Computed values

We ran r2SCAN on monoclinic Pd7AuAl8 (Cm) and found that its E_form is -0.70 eV/atom.
We ran HSE06 on rhombohedral FeCo2Ni2 (R3m) (-0.75% biaxial strain parallel to (0001)) and found that its electronic DOS in a window of about ±0.2 eV centered on the Fermi energy is 0.301 states/eV per atom, its spin polarization around the Fermi energy is -30.04 % and its maximum local spin moment is 3.158 μB.
We ran mBEEF on cubic Cu3In (Fm-3m) and found that its volume per atom is 13.8 Å³/atom.
When orthorhombic C2N2Se3 (Pnma) is calculated with LDA (remark: doubtful: it includes the strain energy of another functional's geometry), the E_form is 0.53 eV/atom.
When trigonal V6O (P-31m) is calculated with TM, the electronic DOS in a window of about ±0.2 eV centered on the Fermi energy is 1.430 states/eV per atom.
When orthorhombic Zn6SSe2Te3 (Aem2) is calculated with PBEsol, the E_form is -0.52 eV/atom.
When monoclinic Fe2Pt3Mn2 (C2/m) is calculated with optPBE-vdW (remark: not the ground state), the electronic DOS in a window of about ±0.2 eV centered on the Fermi energy is 0.866 states/eV per atom, the spin polarization around the Fermi energy is -4.31 % and the maximum local spin moment is 3.423 μB.
We ran PBEsol+SOC on K4Co7O16 (P21) and found that its net magnetic moment μ is 0.41 μB/atom.
When rhombohedral SnC (R3m) is calculated with PBEsol, the hole conductivity effective mass (directional harmonic mean) is 0.212 mₑ.
We ran MACE-MPA-0 (machine-learned potential) on cubic Nb7Co (Pm-3) and found that its polycrystalline longitudinal sound velocity is 5.126 km s⁻¹, its polycrystalline transverse sound velocity is 2.197 km s⁻¹ and its θD from the mean sound velocity is 284.5 K.
We ran HSE06 on tetragonal Ba3GeTe4 (P4/mmm) and found that its volume per atom is 40.0 Å³/atom.
When monoclinic Rb3TaCO8 (Cm) is calculated with PET-MAD-S 1.6 (machine-learned potential), the bulk elastic modulus is 28 GPa.
When BaNbSb2 (R-3m) is calculated with optB88-vdW (remark: doubtful: it includes the strain energy of another functional's geometry), the E_form is -0.39 eV/atom.
When monoclinic NiPd2Sn4 (Cm) (-1.5% biaxial strain parallel to (010)) is calculated with r2SCAN, the distance from nickel to the furthest atom in its first coordination sphere is 2.803 Å and the εzz (z normal to the (010) plane) is 1.761 %.
We ran MACE-MPA-0 (machine-learned potential) on orthorhombic ScPt2Ge (Cmcm) and found that its volume per atom is 17.0 Å³/atom.
When rhombohedral Pt4CoCu3O8 (R-3m) is calculated with HSE06, the maximum local spin moment is 0.482 μB.
When Fe4MnPdPt4Ni2 (P4mm) is calculated with HSE12s, the electronic DOS in a window of about ±0.4 eV centered on the Fermi energy is 0.349 states/eV per atom, the spin polarization around the Fermi energy is -37.08 % and the maximum local spin moment is 4.214 μB.
We ran r2SCAN on cubic PbIn2O4 (Fd-3m) (constrained to the CaIn2O4 lattice) and found that its calculated lowest direct bandgap is 2.689 eV.
We ran PET-OMat-S (machine-learned potential) on Sc2CrCu9 (P4/mmm) and found that its bulk elastic modulus is 100 GPa.
We ran r2SCAN on tetragonal TiTa7 (P4/mmm) and found that its mass density is 15.19 g/cc, its average distance from each atom to its closest neighbor is 2.855 Å, its a is 4.676 Å, its c lattice constant is 6.571 Å and its mean distance d_avg of the 8 nearest atoms from the Ta site is 2.857 Å.
We ran OFR2 on Ir3Co (I4/mmm) (-1% uniaxial strain along [001]) and found that its net magnetic moment μ is 0.43 μB/atom.
When tetragonal La2MnIr3P4 (P-4m2) is calculated with PBEsol, the stiffness matrix element C33 is 282.3 GPa, the stiffness matrix element C44 is 93.03 GPa, the Poisson's ratio (Voigt–Reuss–Hill average) is 0.293, the polycrystalline longitudinal sound velocity is 5.321 km s⁻¹, the polycrystalline transverse sound velocity is 2.879 km s⁻¹ and the θD from the mean sound velocity is 376.8 K.
We ran MS0 on tetragonal Cd2GeSiAs4 (I-42m) (remark: doubtful: it includes the strain energy of another functional's geometry) and found that its E_form is -0.03 eV/atom.
When LiBaCa3B3N6 (R-3m) is calculated with r2SCAN, the hole conductivity effective mass (directional harmonic mean) is 0.864 mₑ.
When monoclinic Ti3Se4 (C2/m) is calculated with r2SCAN-L (remark: doubtful), the maximum local spin moment is 0.551 μB.
When trigonal Sc2GaF9 (P-3m1) (-2.4% strain applied along the [0001] axis) is calculated with BEEF-vdW (remark: doubtful), the me* is 4.57 mₑ.
When tetragonal TiMnPt2 (P4/mmm) (constrained to the ZrMnPt2 lattice) is calculated with MS2 (remark: doubtful), the net magnetic moment μ is 0.72 μB/atom.
We ran PBEsol on tetragonal W3Si4 (I4/mmm) and found that its stiffness matrix element C33 is 501.0 GPa, its stiffness matrix element C44 is 223.1 GPa, its Poisson's ratio (Voigt–Reuss–Hill average) is 0.193, its polycrystalline longitudinal sound velocity is 6.576 km s⁻¹, its polycrystalline transverse sound velocity is 4.055 km s⁻¹ and its θD from the mean sound velocity is 557.0 K.
When hexagonal Ti4InAs3 (P6_3/mmc) (+3% biaxial strain parallel to (11-20)) is calculated with rSCAN, the electronic DOS in a window of about ±0.4 eV centered on the Fermi energy is 0.665 states/eV per atom.
When monoclinic Se2S (P2_1) (at p = 8 GPa) is calculated with rev-vdW-DF2, the me* is 0.34 mₑ.
When orthorhombic Ag3BiO4 (Amm2) is calculated with HSE06, the electronic DOS in a window of about ±0.4 eV centered on the Fermi energy is 0.200 states/eV per atom.
We ran PBEsol on orthorhombic Li2TlGaSe4 (Aem2) (remark: doubtful) and found that its hole conductivity effective mass (directional harmonic mean) is 0.690 mₑ.